PBEsol Born charges run on Si(110), with one H on each top Si atom, cell's unreacted Si-H bonds (9, held in place) around the step Si-H* + SiMe3(NMe2) → Si-SiMe3* + HNMe2, 1.3 nm² cell (remark: not checked against measurements; the product may have lower forms; rough, from few k-points) finished: summed infrared intensity of their stretches (after the step, field normal to the surface) = 57 km/mol